Simulation summary

* surface reaction CH3CH* + O* ⟶ CH2CH* + OH* on the Ru(0001) slab: optB88-vdW//rev-vdW-DF2 (remark: the same calculation in rev-vdW-DF2 missed its lab check) activation barrier from the separately adsorbed reactants 1.46 eV
* the reaction BH3* + Br* → BH2* + HBr* on Mo(110) precovered with 6.2 Br per nm², 1.12 nm² cell: rev-vdW-DF2 (remark: this method missed its lab check on clean surfaces' barriers; the barrier may be too high, as the path starts above the reactants' lowest state) activation barrier from the separately adsorbed reactants 2.67 eV, reverse activation barrier from the separately adsorbed products 0.74 eV